Calculated properties

Calculations on the aqueous conversion of [Mn(C2H4NO2)2(H2O)2] (distorted octahedral, sextet, ligand bound by 2 amine N and 2 carboxyl O) to [Mn(C2H4NO2)2(H2O)] (trigonal bipyramidal, sextet, ligand bound by 2 amine N and 2 carboxyl O) (balanced by liquid water; ligand, in any protonation state: glycinate) with r2SCAN-D4/SMD//B3LYP-D4 with no outer waters (remark: not checked against measurements) yield a standard Gibbs energy change at 25 °C of 5.5 kJ/mol.
With PBE0-D3(BJ)/SMD//B3LYP-D4 with no outer waters, we obtain for the aqueous conversion of [Ba(NH3)(H2O)8]²⁺ (capped square antiprismatic, singlet) to [Ba(NH3)(H2O)6]²⁺ (capped trigonal prismatic, singlet) (balanced by liquid water) (remark: not checked against measurements) a standard Gibbs energy change at 25 °C of -2.8 kJ/mol.
Calculations on the aqueous conversion of [Zr(C7H3NO4)(OH)2(H2O)2] (pentagonal bipyramidal, singlet, ligand bound by 2 carboxyl O and 1 ring N) to [Zr(C7H3NO4)(OH)2(H2O)3] (dodecahedral, singlet, ligand bound by 2 carboxyl O and 1 ring N) (balanced by liquid water; ligand, in any protonation state: dipicolinate) with ωB97M-V/SMD//B3LYP-D4 with 12 explicit outer waters and a learned potential's vibrations (remark: not checked against measurements; unsure by about 10 kJ/mol) yield a standard Gibbs energy change at 25 °C of 3.0 kJ/mol.
With PBE0-D3(BJ)/SMD//B3LYP-D4 with no outer waters, we obtain for the aqueous conversion of [Ce(HO2)(O2)(H2O)5]⁺ (roughly capped square antiprismatic, singlet, ligand bound by 3 O and 1 OH, protonated at coordinated O) to [Ce(HO2)(O2)(H2O)3]⁺ (capped trigonal prismatic, singlet, ligand bound by 3 O and 1 OH, protonated at coordinated O) (balanced by liquid water; ligand, in any protonation state: peroxide) (remark: not checked against measurements) a standard Gibbs energy change at 25 °C of -5.9 kJ/mol.
Calculations on the aqueous conversion of [WOCl(OH)4]²⁻ (octahedral, doublet) to [WO2Cl(OH)2]²⁻ (trigonal bipyramidal, doublet) (balanced by liquid water) with ωB97M-V/SMD//B3LYP-D4 with no outer waters (remark: not checked against measurements) yield a standard Gibbs energy change at 25 °C of 15.9 kJ/mol.
Calculations on the aqueous conversion of [LaF2(OH)(H2O)5] (distorted square antiprismatic, singlet) to [LaF2(OH)(H2O)3] (octahedral, singlet) (balanced by liquid water) with r2SCAN-D4/SMD//B3LYP-D4 with no outer waters (remark: not checked against measurements) yield a standard Gibbs energy change at 25 °C of -12.7 kJ/mol.
With ωB97M-V/SMD//B3LYP-D4 with no outer waters, we obtain for the aqueous conversion of [NbO(C2H3O2)(OH)2(H2O)2] (distorted octahedral, singlet, ligand bound by 1 carboxyl O) to [NbO(C2H3O2)(OH)2] (square pyramidal, singlet, ligand bound by 2 carboxyl O) (balanced by liquid water; ligand, in any protonation state: acetate) (remark: not checked against measurements) a standard Gibbs energy change at 25 °C of 4.4 kJ/mol.
Calculations on the aqueous conversion of [Ge(C6H4O2)(H2O)] (trigonal pyramidal, singlet, ligand bound by 2 phenolic O) to [Ge(C6H4O2)(H2O)2] (seesaw, singlet, ligand bound by 2 phenolic O) (balanced by liquid water; ligand, in any protonation state: catecholate) with LC-ωPBE-D3(BJ)/SMD//B3LYP-D4 with no outer waters (remark: not checked against measurements) yield a standard Gibbs energy change at 25 °C of 13.3 kJ/mol.
With r2SCAN-D4/SMD//B3LYP-D4 with no outer waters, we obtain for the aqueous conversion of [ReO3(C2H4O2)(OH)] (distorted trigonal bipyramidal, singlet, ligand bound by 1 carboxyl O, protonated at carboxyl O) to [ReO3(C2H3O2)(H2O)] (octahedral, singlet, ligand bound by 2 carboxyl O) (balanced by liquid water; ligand, in any protonation state: acetate) (remark: not checked against measurements) a standard Gibbs energy change at 25 °C of -3.0 kJ/mol.
Calculations on the aqueous conversion of [Y(C6H4O2)2(H2O)4]⁻ (square antiprismatic, singlet, ligand bound by 4 phenolic O) to [Y(C6H4O2)2(H2O)5]⁻ (dodecahedral, singlet, ligand bound by 3 phenolic O) (balanced by liquid water; ligand, in any protonation state: catecholate) with LC-ωPBE-D3(BJ)/SMD//B3LYP-D4 with no outer waters (remark: not checked against measurements) yield a standard Gibbs energy change at 25 °C of 17.7 kJ/mol.
Calculations on the aqueous conversion of [Pb(C2H3N3)2(H2O)3]²⁺ (roughly square pyramidal, singlet, ligand bound by 2 ring N, protonated at ring N ×2) to [Pb(C2H3N3)2(H2O)]²⁺ (trigonal pyramidal, singlet, ligand bound by 2 ring N, protonated at ring N ×2) (balanced by liquid water; ligand, in any protonation state: 1,2,4-triazole) with LC-ωPBE-D3(BJ)/SMD//B3LYP-D4 with no outer waters (remark: not checked against measurements) yield a standard Gibbs energy change at 25 °C of -11.5 kJ/mol.
With PBE0-D3(BJ)/SMD//B3LYP-D4 with no outer waters, we obtain for the aqueous conversion of [Hg(C2O4)2(H2O)2]²⁻ (distorted square pyramidal, singlet, ligand bound by 3 carboxyl O) to [Hg(C2O4)2(H2O)]²⁻ (square pyramidal, singlet, ligand bound by 4 carboxyl O) (balanced by liquid water; ligand, in any protonation state: oxalate) (remark: not checked against measurements) a standard Gibbs energy change at 25 °C of -13.5 kJ/mol.
With LC-ωPBE-D3(BJ)/SMD//B3LYP-D4 with no outer waters, we obtain for the aqueous conversion of [Ce(C2O4)3(H2O)2]³⁻ (distorted dodecahedral, doublet, ligand bound by 6 carboxyl O) to [Ce(C2O4)3(H2O)]³⁻ (capped octahedral, doublet, ligand bound by 6 carboxyl O) (balanced by liquid water; ligand, in any protonation state: oxalate) (remark: not checked against measurements) a standard Gibbs energy change at 25 °C of 2.5 kJ/mol.
Calculations on the aqueous conversion of [La(SO4)(H2O)8]⁺ (capped square antiprismatic, singlet, ligand bound by 1 sulfuryl O) to [La(SO4)(H2O)7]⁺ (capped square antiprismatic, singlet, ligand bound by 2 sulfuryl O) (balanced by liquid water; ligand, in any protonation state: sulfate) with LC-ωPBE-D3(BJ)/SMD//B3LYP-D4 with no outer waters (remark: not checked against measurements) yield a standard Gibbs energy change at 25 °C of -18.2 kJ/mol.